compound, space group, theory, compression modulus [GPa]
rock-salt YN, Fm-3m, LDA, 180
C15 NaPt2, Fd-3m, AM05, 140
HfZr3Cu2, P2/m, PET-OMat-S (machine-learned potential), 105
ScAgCdAl, "F-43m, no. 216", PET-OMat-S (machine-learned potential), 73